r²SCAN predicts that manganese substituting for magnesium (Mn_Mg) (site 1 of 4) in rhombohedral Ca3Mg8La in R3m, no. 160 (1 of 32 replaced) has a N(E) within ~0.4 eV of EF of 0.682 states/eV per atom, a spin polarization near the Fermi level of -2.46 %, a net spin magnetic moment per cell of 4.1 Bohr magnetons and a maximum local spin moment of 4.204 Bohr magnetons. PBEsol gives L21 TaCo2Al (remark: doubtful) a spin polarization near the Fermi level of -5.75 %. r²SCAN predicts that cadmium substituting for copper (Cd_Cu) in cubic CuBC4N4 (copper(I) tetracyanoborate) in P-43m, no. 215 (1 of 4 replaced) has a net spin magnetic moment per cell of 1 Bohr magnetons and a maximum local spin moment of 0.026 Bohr magnetons. vdW-DF2 gives Mo3Zn in Pm-3n a N(E) within ~0.4 eV of EF of 0.738 states/eV per atom. HSE06 predicts that a (110) slab of Mg2YAg (approximately 7 Å thick) has a theoretical electronic band gap of 0.00 eV. MACE-MPA-0 (machine-learned potential) gives the tetragonal SrYGa4 (100) surface in I-4m2, no. 119 (8.4-Å-thick slab) a surface energy σ of 0.93 J/m2. r2SCAN+D3(BJ)-ATM gives monoclinic CaTa2O6 (calcium metatantalate) in C2/m, no. 12 an electron effective mass of 1.21 m_e. SCAN+rVV10 gives tetragonal Pd5SnSi in P4/mmm, no. 123 a N(E) within ~0.4 eV of EF of 0.200 states/eV per atom.